Task: estimate the ωB97M-V without VV10//ωB97X-D3(BJ) result for gaseous RhCp(vtms)(CO) (name: carbonyl(cyclopentadienyl)(vinyltrimethylsilane)rhodium).
Answer: permanent dipole moment (PDM) 1.53 D

Q: What does ωB97X-D3(BJ) give for gaseous PtH3(MeCp)?
A: The electric dipole magnitude is 2.40 D.

Q: What does rev-vdW-DF2 give for gaseous Cr(C13H14)(CO)3 (C13H14 has SMILES C=CCC1C(C)=Cc2ccccc21) (from the crystal with space group P21/c, 4 formula units per primitive cell)?
A: The magnitude of the molecular dipole is 6.63 D and the mean bond length ⟨d(Cr–C)⟩ is 2.090 Å.

Task: estimate the rev-vdW-DF2 result for gaseous Fe(C11H5F6N3)(hfac)2 (C11H5F6N3 has SMILES FC(F)(F)c1cc(C(F)(F)F)nc(-c2ccccn2)n1) (from the crystal with space group P21/c, 4 formula units per primitive cell).
Answer: magnitude of the molecular dipole 7.02 D, mean bond length ⟨d(Fe–O)⟩ 2.038 Å and mean bond length ⟨d(Fe–N)⟩ 2.145 Å

Q: What does ωB97X-D3(BJ) give for gaseous RuH(SiHCl2)Cl2(CO)2 (remark: a species has a lower, rearranged form; a species has a lower isomer)?
A: The electric dipole magnitude is 4.25 D.

Q: What does ωB97M-V without VV10//ωB97X-D3(BJ) give for gaseous PtF(acac) (name: (acetylacetonato)fluoroplatinum)?
A: The permanent dipole moment (PDM) is 6.60 D.

Task: estimate the ωB97X-D3(BJ) result for gaseous TaCl3I2.
Answer: electric dipole magnitude 0.59 D

Q: What does ωB97X-D3(BJ) give for gaseous Ga(C2H5)(OH)2?
A: The electric dipole magnitude is 2.42 D.

Task: estimate the rev-vdW-DF2 result for gaseous Pt(C8H8NO)2 (C8H8NO has SMILES CC([O-])=Cc1ccccn1) (from the crystal with space group P21/c, 2 formula units per primitive cell, hypothetical packing copied from the Pd analogue).
Answer: magnitude of the molecular dipole 0.11 D, lowest harmonic frequency 29 cm⁻¹, mean bond length ⟨d(Pt–O)⟩ 2.002 Å and mean bond length ⟨d(Pt–N)⟩ 2.041 Å

Task: estimate the ωB97M-V without VV10//ωB97X-D3(BJ) result for gaseous Fe(CO)3(py) (name: tricarbonyl(pyridine)iron).
Answer: permanent dipole moment (PDM) 8.42 D

Task: estimate the ωB97X-D3(BJ) result for gaseous Si(CH2CH3)(OCH3)3.
Answer: electric dipole magnitude 1.18 D

Q: What does rev-vdW-DF2 give for gaseous Os3(CO)10H2 (from the crystal with space group P-1, 2 formula units per primitive cell)?
A: The magnitude of the molecular dipole is 1.16 D, the lowest harmonic frequency is 34 cm⁻¹, the mean bond length ⟨d(Os–C)⟩ is 1.924 Å, the mean Os-Os bond length is 2.843 Å and the mean bridged Os-Os distance is 2.702 Å.

Task: estimate the ωB97X-D3(BJ) result for gaseous triplet CuH(SiHCl2)(hfac) (hfac: hexafluoroacetylacetonate) (remark: a species has a lower, rearranged form; a species is a high-lying triplet, not what would really form).
Answer: electric dipole magnitude 1.60 D

Q: What does ωB97M-V without VV10//ωB97X-D3(BJ) give for gaseous Co(CO)(NO)(NMe3) (name: carbonyl(nitrosyl)(trimethylamine)cobalt) (remark: spin-contaminated)?
A: The permanent dipole moment (PDM) is 6.73 D.

Q: What does ωB97X-D3(BJ) give for gaseous Ru(SiCl3)F4 (remark: a species has a lower, rearranged form)?
A: The electric dipole magnitude is 2.36 D.

Task: estimate the rev-vdW-DF2 result for gaseous Gd(bipy)(S2CNEt2)3 (from the crystal with space group P21/c, 4 formula units per primitive cell).
Answer: magnitude of the molecular dipole 5.16 D, mean bond length ⟨d(Gd–S)⟩ 2.832 Å and mean bond length ⟨d(Gd–N)⟩ 2.548 Å

Q: What does ωB97X-D3(BJ) give for gaseous NbH2(NH2)Cp2?
A: The electric dipole magnitude is 1.95 D.

Task: estimate the rev-vdW-DF2 result for gaseous Ru(C9H15N2Si)2(cod) (C9H15N2Si has SMILES Cc1cc[n-]c(=N[Si](C)(C)C)c1) (from the crystal with space group C2/c, 4 formula units per primitive cell).
Answer: magnitude of the molecular dipole 1.31 D, mean bond length ⟨d(Ru–N)⟩ 2.120 Å and mean bond length ⟨d(Ru–C)⟩ 2.173 Å